{"formula": "gas-phase reaction AsH2(NEt2) → AsH + HNEt2", "xc": "PBE0-D3(BJ)", "imaginary frequency of the transition state (absolute value) [1/cm]": 1489, "R_TS(As-H) for bond breaking [angstrom]": 1.634, "R_TS(As-N) for bond breaking [angstrom]": 2.029, "N···H separation in the TS structure for the nascent bond [angstrom]": 1.405}
{"formula": "beta-gallium oxide", "sg": "C2/m", "case": "carbon–hydrogen complex (C_O–H_i), charge 0, spin 1/2, on the O site with 3 Ga at a mean 1.91 Å, about Cs symmetry, nucleus: Ga with 3 O at 1.84 to 1.88 Å and 1 C at 1.91 Å, 1.91 Å from the atom with the most spin", "xc": "PBEsol on HSE06 geometries", "remark": "this charge is never the stable one", "C_Q(⁶⁹Ga) [MHz]": -36.0, "atomic spin population (Voronoi partitioning) [electrons]": 0.004}
{"formula": "Ti2N", "sg": "P42/mnm", "case": "O trapped at a vacancy of Ti, O next to 5 Ti and 2 N", "xc": "DFT (r2SCAN)", "O vibrational energy ħω (lowest of three modes, frozen host lattice) [meV]": 41, "O vibrational energy ħω (middle of three modes, frozen host lattice) [meV]": 54, "highest of the three localised-mode energies of oxygen (frozen host) [meV]": 64}
{"formula": "bare tetragonal W2N(001), of the β-Mo2N type", "case": "reaction RuO4 → RuO3* + O*, simulation cell cross-section 1.46 nm²", "xc": "RPBE//r²SCAN+rVV10", "remark": "r2SCAN+rVV10 missed its lab check on barriers; a higher saddle may lie on the way; its electronic state is in doubt; other bonds change too; the saddle may be that of another motion; the slab has a lower form", "activation energy from the adsorbed state [eV]": 1.12, "transition-state energy relative to the separated reactants [eV]": -7.36}